Calculated properties

[rSCAN] GeSn2S2Se4 (P3m1): calculated minimum direct band gap = 0.681 eV